First-principles data

At the PBE+U level, Ag(100)|NiO|NiO|NiO at +1% strain shows a work function (WF) of 3.64 eV, an ordering energy of 69.6 meV, a stress in the film of 0.577 N/m and a work per unit area to separate the interface into two free surfaces of 0.492 J m-2.

At the Quantum ESPRESSO (ultrasoft) level, the +0.4%-strained Ir/Co3/Pt1/Cu2 multilayer shows a work function (WF) of 4.65 eV and a capping-layer work of separation W_sep of 4.29 J m-2.

At the spin-polarised PBEsol level, the −0.8%-strained Os/Co2/Re1/Ag1 multilayer shows a work function (WF) of 4.87 eV and a capping-layer work of separation W_sep of 6.63 J m-2.

At the VASP (PBE+U) level, a 0.2% compressively strained Ag(100)/MgO/MgO/NiO stack shows a work function (WF) of 3.67 eV, an ordering energy of 48.0 meV and a work per unit area to separate the interface into two free surfaces of 0.398 J m-2.